Calculated properties

Q: What does DFT-PBEsol give for Al substituting for Co in CdCo2F6 in P-31m (1 in 6) (remark: doubtful: it relaxed to a cell whose proportions differ from the given one's by over 8%)?
A: The net μ_spin per cell is 14 μB and the maximum local spin moment is 2.508 μB.

Task: estimate the v2-sregTM result for W substituting for Ta in Ba2LuTaO6 in Fm-3m (1 in 4).
Answer: net μ_spin per cell 0.997 μB and maximum local spin moment 0.619 μB

Q: What does r2SCAN0 give for iron substituting for indium (next to 4 As) in As5 In6 Sb1 in C2, No. 5 (1 in 24)?
A: The net μ_spin per cell is 5 μB and the maximum local spin moment is 3.797 μB.

Task: estimate the r2SCAN+rVV10 result for Rh substituting for Co in Mg2Co3CuO8 in R3m (1 in 6).
Answer: net μ_spin per cell 4 μB and maximum local spin moment 0.568 μB

Q: What does DFT-r2SCAN give for a neutral Ba vacancy (site 2 of 2) in Ba3MgFe2O9 in P-3m1 (30-atom cell) (remark: doubtful: the moment doesn't fit the electron count, so bands are partly filled on this k-mesh)?
A: The net μ_spin per cell is 0.800 μB and the maximum local spin moment is 2.236 μB.

Q: What does TASK give for Hg substituting for Ga in GaAlB2As4 in Amm2 (1 in 4) (remark: doubtful)?
A: The net μ_spin per cell is 0.222 μB and the maximum local spin moment is 0.032 μB.

Task: estimate the DFT-r2SCAN result for niobium substituting for silicon in O3 Si1 Sr1 in Pm3̄m, No. 221 (25% Nb).
Answer: net μ_spin per cell 1 μB and maximum local spin moment 0.560 μB

Task: estimate the DFT (LDA) result for sodium substituting for tantalum in M'-YTaO₄ (25% Na).
Answer: net μ_spin per cell 3.997 μB and maximum local spin moment 0.441 μB

Q: What does DFT-r2SCAN give for Ni substituting for Cu (site 1 of 2) in BeCu2SnSe4 in I-4 (1 in 8)?
A: The net μ_spin per cell is 1 μB and the maximum local spin moment is 0.834 μB.

Task: estimate the DFT-r2SCAN result for chromium substituting for germanium in scheelite HfGeO₄ (1 in 4).
Answer: net μ_spin per cell 2 μB and maximum local spin moment 1.640 μB

Q: What does DFT-PBEsol give for a neutral antimony monovacancy (site 3 of 3) in Al5 As4 Ga2 Sb3 in R3m, No. 160 (42-atom cell) (remark: doubtful: it relaxed to a cell whose proportions differ from the given one's by over 8%)?
A: The net μ_spin per cell is 0.556 μB and the maximum local spin moment is 0.038 μB.

Q: What does r2SCAN+D3(BJ) give for a neutral lanthanum monovacancy in La1 O6 Sc3 in R3, No. 146 (40-atom cell)?
A: The net μ_spin per cell is 3 μB and the maximum local spin moment is 0.696 μB.

Q: What does DFT-r2SCAN give for germanium substituting for antimony (site 2 of 3) in Al2 Ga5 P4 Sb3 in Cm, No. 8 (1 in 9) (remark: doubtful)?
A: The net μ_spin per cell is 0.351 μB and the maximum local spin moment is 0.037 μB.

Q: What does DFT-PBEsol give for titanium substituting for germanium in Co1 Fe2 Ge1 in F4̄3m, No. 216 (1 in 8) (remark: doubtful)?
A: The net μ_spin per cell is 39.54 μB.

Task: estimate the DFT-PBEsol result for sulfur substituting for fluorine (4-fold site) in F6 K1 Mn1 Rb2 in I4/m, No. 87 (1 in 18).
Answer: net μ_spin per cell 11 μB and maximum local spin moment 3.320 μB

Q: What does HLE16 give for a neutral nitrogen monovacancy in C3 N1 in Cmmm, No. 65 (32-atom cell)?
A: The net μ_spin per cell is 2.999 μB.

Q: What does DFT (LDA) give for a neutral gold-on-rhodium antisite defect in Au1 O2 Rh1 in P6₃/mmc, No. 194 (32-atom cell) (remark: doubtful)?
A: The net μ_spin per cell is 0.498 μB and the maximum local spin moment is 0.166 μB.

Q: What does DFT-r2SCAN give for a neutral copper interstitial in Cr1 Cu1 S3 Sr1 in P2₁/m, No. 11 (24-atom cell) (remark: doubtful: the moment doesn't fit the electron count, so bands are partly filled on this k-mesh)?
A: The net μ_spin per cell is 12.85 μB and the maximum local spin moment is 3.185 μB.

Q: What does DFT-r2SCAN give for aluminum substituting for germanium in Ga1 Ge1 Na1 S4 in I4̄, No. 82 (1 in 4)?
A: The net μ_spin per cell is 0.974 μB and the maximum local spin moment is 0.114 μB.

Task: estimate the DFT-PBEsol result for a neutral Cu vacancy (site 1 of 2) in Zr4FeCu3 in P4/mmm (32-atom cell) (remark: doubtful).
Answer: net μ_spin per cell 1.612 μB

Task: estimate the DFT-r2SCAN result for a neutral iodine interstitial in I1 O6 Pb1 Sc1 in P312, No. 149 (27-atom cell).
Answer: net μ_spin per cell 1 μB and maximum local spin moment 0.228 μB

Task: estimate the DFT-r2SCAN result for a neutral cesium monovacancy in As2 Cs2 Ge1 in Ibam, No. 72 (30-atom cell) (remark: doubtful: the moment doesn't fit the electron count, so bands are partly filled on this k-mesh).
Answer: net μ_spin per cell 0.779 μB and maximum local spin moment 0.085 μB

Task: estimate the DFT-PBEsol result for tin substituting for arsenic in Al2 As2 Cs2 O9 in P1̄, No. 2 (1 in 8).
Answer: net μ_spin per cell 0.999 μB and maximum local spin moment 0.581 μB

Task: estimate the MGGAC result for boron substituting for carbon (site 1 of 4) in Ag1 C6 F5 in Cmcm, No. 63 (8.33% B).
Answer: net μ_spin per cell 0.998 μB and maximum local spin moment 0.206 μB